DFT results

| Formula | Symmetry | Theory | Result |
|---|---|---|---|
| SrRh2P2 (strontium rhodium phosphide) | P3221, No. 154 | r2SCAN meta-GGA | electron density of states mass 0.46 m_e; effective density of conduction states at 300 K 7.9e+18 per cm³; distance to the next conduction band 0.22 eV; hole mass 0.83 m_e; hole density of states mass 3.8 m_e; effective density of valence states at 300 K 1.9e+20 per cm³ |
| CsMgScI6 (cesium magnesium scandium iodide) | P312, No. 149 | r2SCAN+rVV10 | electron density of states mass 5.7 m_e; effective density of conduction states at 300 K 3.4e+20 per cm³; distance to the next conduction band 0.08 eV; hole mass 2.0 m_e; hole density of states mass 4.6 m_e; effective density of valence states at 300 K 2.5e+20 per cm³ |
| dipotassium tetrabromozincate (K2ZnBr4) | P21, No. 4 | r2SCAN+rVV10 | electron density of states mass 0.40 m_e; effective density of conduction states at 300 K 6.2e+18 per cm³; distance to the next conduction band 1.05 eV; hole mass 1.5 m_e; hole density of states mass 2.9 m_e; effective density of valence states at 300 K 1.2e+20 per cm³ |
| C15H11N3O6 | P-1, No. 2 | r2SCAN+rVV10 | electron density of states mass 12 m_e; effective density of conduction states at 300 K 1.1e+21 per cm³; distance to the next conduction band 0.04 eV; hole mass 21 m_e; hole density of states mass 11 m_e; effective density of valence states at 300 K 9.3e+20 per cm³ |
| KTiF4 (potassium titanium fluoride) | Pnma, No. 62 | r2SCAN+U | electron density of states mass 33 m_e; effective density of conduction states at 300 K 4.7e+21 per cm³; distance to the next conduction band of its spin 0.00 eV; hole mass 28 m_e; hole density of states mass 29 m_e; effective density of valence states at 300 K 4e+21 per cm³ |
| KLi2PbF8 (potassium lithium lead fluoride) | P-1, No. 2 | r2SCAN meta-GGA | electron density of states mass 5.6 m_e; effective density of conduction states at 300 K 3.3e+20 per cm³; distance to the next conduction band of its spin 1.44 eV; distance to the conduction bottom of the other spin 1.25 eV; hole mass 25 m_e; hole density of states mass 15 m_e |
| KSmPdO3 (potassium samarium palladium oxide) | C2/m, No. 12 | r2SCAN meta-GGA | electron density of states mass 3.2 m_e; effective density of conduction states at 300 K 1.4e+20 per cm³; distance to the next conduction band 0.11 eV; hole mass 2.6 m_e; hole density of states mass 12 m_e; effective density of valence states at 300 K 1e+21 per cm³ |
| Li3Cd2AuO6 (lithium cadmium gold oxide) | C2/m, No. 12 | r2SCAN meta-GGA | electron density of states mass 1.4 m_e; effective density of conduction states at 300 K 4e+19 per cm³; distance to the next conduction band 0.42 eV; hole mass 2.0 m_e; hole density of states mass 3.6 m_e; effective density of valence states at 300 K 1.7e+20 per cm³ |
| Ti2Co2BiSb (titanium cobalt bismuth antimonide) | Pm, No. 6 | r2SCAN meta-GGA | electron density of states mass 4.2 m_e; effective density of conduction states at 300 K 2.2e+20 per cm³; distance to the next conduction band 0.00 eV; hole mass 1.2 m_e; hole density of states mass 2.9 m_e; effective density of valence states at 300 K 1.2e+20 per cm³ |
| BeFO4PRa | Cc, No. 9 | r2SCAN meta-GGA | electron density of states mass 0.42 m_e; effective density of conduction states at 300 K 6.9e+18 per cm³; distance to the next conduction band 1.44 eV; hole mass 9.4 m_e; hole density of states mass 18 m_e; effective density of valence states at 300 K 1.9e+21 per cm³ |
| Tl2FeCrF6 (thallium iron chromium fluoride) | I4/mmm, No. 139 | r2SCAN+U | electron density of states mass 0.49 m_e; effective density of conduction states at 300 K 8.5e+18 per cm³; distance to the next conduction band of its spin 0.49 eV; hole mass 6.7 m_e; hole density of states mass 14 m_e; effective density of valence states at 300 K 1.3e+21 per cm³ |
| Li5TaO5 (lithium tantalum oxide) | C2/c, No. 15 | r2SCAN meta-GGA | electron density of states mass 0.77 m_e; effective density of conduction states at 300 K 1.7e+19 per cm³; distance to the next conduction band 0.49 eV; hole mass 3.6 m_e; hole density of states mass 11 m_e; effective density of valence states at 300 K 9.3e+20 per cm³ |
| Gd2OS2 | P21/c, No. 14 | r2SCAN meta-GGA | electron density of states mass 5.9 m_e; effective density of conduction states at 300 K 3.6e+20 per cm³; distance to the next conduction band of its spin 0.00 eV; hole mass 1.1 m_e; hole density of states mass 1.5 m_e; effective density of valence states at 300 K 4.7e+19 per cm³ |
| K3AlBi2 intermetallic | Ibam, No. 72 | r2SCAN+rVV10 | electron density of states mass 0.12 m_e; effective density of conduction states at 300 K 9.9e+17 per cm³; distance to the next conduction band 1.04 eV; hole mass 1.4 m_e; hole density of states mass 2.0 m_e; effective density of valence states at 300 K 7.3e+19 per cm³ |
| KNa2PO3S | Cm | r2SCAN meta-GGA | electron density of states mass 0.43 m_e; effective density of conduction states at 300 K 7.2e+18 per cm³; distance to the next conduction band 1.77 eV; hole mass 5.1 m_e; hole density of states mass 14 m_e; effective density of valence states at 300 K 1.3e+21 per cm³ |
| CsDySnI6 (cesium dysprosium tin iodide) | P312, No. 149 | r2SCAN+rVV10 | electron density of states mass 3.0 m_e; effective density of conduction states at 300 K 1.3e+20 per cm³; distance to the next conduction band 0.17 eV; hole mass 3.7 m_e; hole density of states mass 4.1 m_e; effective density of valence states at 300 K 2.1e+20 per cm³ |